Simulation summary

Crystal	Space group	Functional	Remark	Formation enthalpy [eV per atom]	measured
Mg2Zn4Se5S	P1	hybrid DFT (HSE06)	-	-1.05	-
Hf3Rh2PtAl3	P-62m	SevenNet-0 (machine-learned potential)	doubtful: it relaxed to a cell whose proportions differ from the given one's by over 8%	-0.95	-
NpCl3	P63/m	N12	-	-1.84	formation enthalpy = -904 kJ/mol (hexagonal, 298 K)
CeAg3As2	P-3m1	DFT (PBEsol)	-	-0.40	-
ZrTi5Fe4Cu2	I4/mmm	MACE-MPA-0 (machine-learned potential)	-	-0.24	-
RhPdIn2	Fm-3m	DFT (LDA)	-	-0.46	-
In2Ga2STe3	P3m1	rev-vdW-DF2	-	-0.36	-
GaAl4PAs4	R3m	MACE-MPA-0 (machine-learned potential)	-	-0.48	-